First-principles data

With r2SCAN+rVV10, we obtain for Fe2NbN2 (P-3, no. 147) an average volume per atom of 11.4 Å^3/atom. With r2SCAN+rVV10, we obtain for RePdP2 (P21/m, no. 11) an average volume per atom of 15.2 Å^3/atom. With r2SCAN, we obtain for SrCa2Fe6As6 (C2/m, no. 12) an average volume per atom of 19.1 Å^3/atom. Calculations on SrFe4Si2P2 (P4/mmm, no. 123) with r2SCAN yield an average volume per atom of 14.8 Å^3/atom.